{"compound": "gaseous ZnEt(NiPr2)", "system": "name: (diisopropylamido)(ethyl)zinc", "method": "PBE0-D3(BJ)//ωB97X-D3(BJ)", "remark": "not checked against measurements; the ion is at best metastable", "EA_adiab [eV]": -0.37, "VDE (anion) [eV]": 0.41}
{"compound": "gaseous Al(MeCp)Me2", "system": "name: dimethyl(methylcyclopentadienyl)aluminium", "method": "B2GP-PLYP-D3(BJ)//ωB97X-D3(BJ)", "remark": "not checked against measurements; the ion is at best metastable", "AEA (anion rearranges) [eV]": 0.01, "VDE (rearranged anion) [eV]": 1.03}